{"formula": "Nd2GeP", "sg": "Cmcm", "case": "(010) face", "xc": "the study of adsorption in HSE06+D4 (starting from r2SCAN's structures)", "adsorption energy of O by HSE06+D4 [eV]": -1.31, "adsorption energy of S by HSE06+D4 [eV]": -2.18, "adsorption energy of O less that of S by HSE06+D4 [eV]": 0.866}
{"formula": "TiTa2Se4", "sg": "C2/m", "case": "(20-1) surface", "xc": "the study of adsorption in HSE06+D4 (starting from r2SCAN's structures)", "adsorption energy of O by HSE06+D4 [eV]": -0.21}
{"formula": "WNiP", "sg": "P-62m", "case": "(11-21) face", "xc": "the study of adsorption in HSE06+D4 (starting from r2SCAN's structures)", "adsorption energy of O by HSE06+D4 [eV]": -1.43}
{"formula": "MAX-phase Zr2InN", "case": "(0001) face", "xc": "the study of adsorption in HSE06+D4 (starting from r2SCAN's structures)", "adsorption energy of O by HSE06+D4 [eV]": -3.441}
{"formula": "Hf2Al3C4", "sg": "P63/mmc", "case": "(0001) face", "xc": "the study of adsorption in HSE06+D4 (starting from r2SCAN's structures)", "adsorption energy of O by HSE06+D4 [eV]": -1.45}
{"formula": "CuGa3As2Te2", "sg": "P-4m2", "case": "(114) face", "xc": "the study of adsorption in HSE06+D4 (starting from r2SCAN's structures)", "adsorption energy of O by HSE06+D4 [eV]": 1.03, "adsorption energy of S by HSE06+D4 [eV]": -0.01, "adsorption energy of O less that of S by HSE06+D4 [eV]": 1.042}
{"formula": "MgTa2N3", "sg": "P63/mcm", "case": "(11-20) surface", "xc": "the study of adsorption in HSE06+D4 (starting from r2SCAN's structures)", "adsorption energy of O by HSE06+D4 [eV]": -2.90}
{"formula": "SrAgSb", "sg": "P63/mmc", "case": "(10-12) face", "xc": "the study of adsorption in HSE06+D4 (starting from r2SCAN's structures)", "adsorption energy of O by HSE06+D4 [eV]": 0.23}
{"formula": "BaIn2Te2S2", "sg": "Cccm", "case": "(011) face", "xc": "the study of adsorption in HSE06+D4 (starting from r2SCAN+rVV10's structures)", "adsorption energy of O by HSE06+D4 [eV]": 1.45, "adsorption energy of S by HSE06+D4 [eV]": -0.14, "adsorption energy of O less that of S by HSE06+D4 [eV]": 1.596}
{"formula": "ScTaN2", "sg": "P63/mmc", "case": "(10-10) face", "xc": "the study of adsorption in HSE06+D4 (starting from r2SCAN's structures)", "adsorption energy of O by HSE06+D4 [eV]": -2.75}
{"formula": "HfRhGa", "sg": "P-62m", "case": "(11-21) face", "xc": "the study of adsorption in HSE06+D4 (starting from r2SCAN's structures)", "remark": "on one of two sides that nearly tie", "adsorption energy of O by HSE06+D4 [eV]": -2.01}
{"formula": "WSi", "sg": "P4/nmm", "case": "(001) surface", "xc": "the study of adsorption in HSE06+D4 (starting from r2SCAN's structures)", "adsorption energy of O by HSE06+D4 [eV]": -0.44}
{"formula": "Nb4GaC2", "sg": "Cmcm", "case": "(130) face", "xc": "the study of adsorption in HSE06+D4 (starting from r2SCAN's structures)", "adsorption energy of O by HSE06+D4 [eV]": -2.34}
{"formula": "YBiS3", "sg": "P21/m", "case": "(001) surface", "xc": "the study of adsorption in HSE06+D4 (starting from r2SCAN+rVV10's structures)", "adsorption energy of O by HSE06+D4 [eV]": 1.47, "adsorption energy of S by HSE06+D4 [eV]": 0.80, "adsorption energy of O less that of S by HSE06+D4 [eV]": 0.67}